crystal & symmetry & system & theory & surface energy [J/m2] \\
\hline
Ba2AuAl & P21/m & (101) surface & DFT-r2SCAN & 0.49 \\
C11b WSi$_2$ & - & (110) face & DFT-PBE & 2.28 \\
Ac2RuTl & P4/mmm & (001) surface & r2SCAN+rVV10 & 0.98 \\
B2 ScPt & Pm-3m & (111) surface & DFT-r2SCAN & 1.46 \\
CaLaSi2 & Amm2 & (001) surface & DFT-r2SCAN & 0.65 \\
tetragonal Ca$_3$Si$_4$ & P$\bar{4}$m2 & (001) face & DFT-r2SCAN & 0.54 \\
TmPt2 & Fd-3m & (110) surface & DFT-r2SCAN & 1.56 \\
BeZnAl6As8 & P3m1 & (11-20) surface & DFT-r2SCAN & 0.71 \\